{"formula": "dehydrated amorphous SiO₂ surface exposing strained silicon atoms and bearing 1.4 free OH groups per square nanometer", "case": "C atom (bonded to 3 F and C) of intact adsorbed CF3COOH, θ = 0.69 nm⁻²", "xc": "r²SCAN+rVV10", "remark": "one small patch, and a learned potential made the glass; the surface is metastable, as it has a lower form; at best metastable, as a reacted form is lower", "shortest bond length C-F [Å]": 1.33, "longest bond length C-F [Å]": 1.34, "bond length C-C [Å]": 1.54, "height above the adsorbate-free surface's top heavy atom [Å]": 1.8}